Simulation summary

GGA-PBEsol predicts that LiNbO3 (space group P21/c) (uniaxial [010] strain of +1.5%) has a longest Li–X distance (X = first-shell neighbor) of 2.245 Å and a ⟨ε⊥⟩ of -0.595 %.